formula	case	functional	Wiberg bond index (WBI) for Al–O(carboxyl)	Wiberg bond order from Al to the ligand's alcohol OH	minimum aluminum–water Wiberg bond index	Al–H₂O Wiberg bond order (highest value)
aqueous-phase [Al(C2H3O3)(H2O)4]2+	octahedral, singlet, ligand bound by 1 alcohol OH and 1 carboxyl O, protonated at coordinated alcohol O; ligand, in any protonation state: glycolate	ωB97M-V/SMD//B3LYP-D4 with no outer waters	0.44	0.36	0.36	0.38